DFT results

Al₂In₃As₅ (R3m); LDA; atomic volume: 25.4 Å³ per atom
Ag₂Ti (I4/mmm); PET-OMat-S (machine-learned potential); atomic volume: 17.2 Å³ per atom